First-principles data

Sc2ZrSiP2S12 (space group P-1) | r2SCAN+rVV10 | cell volume per atom: 22 Å³ per atom
KLaReTcO6 (space group P21/m) | HSE | cell volume per atom: 12 Å³ per atom
HfGeAs2 (space group Cmcm) | r2SCAN+rVV10 | cell volume per atom: 20 Å³ per atom
AuScTe3 (space group Cmcm) | r2SCAN+rVV10 | cell volume per atom: 31 Å³ per atom
Cd2O(OH)F (space group C2/m) | r2SCAN+rVV10 | E_f: -1.5 eV per atom
Ti9In3O2 (space group C2/m) | r²SCAN | E_f: -1.0 eV per atom
Ni3GaAs3 (space group P21/m) | r2SCAN+rVV10 | cell volume per atom: 15 Å³ per atom
Sn3O4 (space group P21/c) | r2SCAN+rVV10 | net magnetization: 0.0 μB per atom
LaMnThOsO7 (space group Imm2) | r2SCAN+U | E_f: -2.8 eV per atom
Cs2HgSnTe4 (space group I-42m) | r2SCAN+rVV10 | E_f: -0.7 eV per atom
ZnBe2Si3N6 (space group C2) | DD-RSH-CAM with spin-orbit coupling | calculated band-gap energy: 5.6 eV
Sn2GeO4 (space group Cc) | r2SCAN+rVV10 | ρ: 5.43 g/cc | energy relative to the most stable decomposition products: 163 meV atom⁻¹ | atomisation energy per atom: 4.71 eV per atom